Computed values

Calculations on Hf3RuIn2 [P4/mmm] with r²SCAN yield a ρ_0λ along c of 20.57 10⁻¹⁶ Ω m².
With rVV10, we obtain for InGa3Te3S [P3m1] (at 1.5 GPa) (remark: without LO-TO splitting) an ω_max(Γ) of 278 1/cm.
Calculations on TiPtCoAl [F-43m] with PBEsol (remark: not the ground state; without LO-TO splitting) yield an ω_max(Γ) of 307 1/cm.
With PET-OMAD-S (machine-learned potential), we obtain for monoclinic ordered Al₀.₅Ga₀.₅ [No. 8] an average volume per atom of 22 Å3/atom.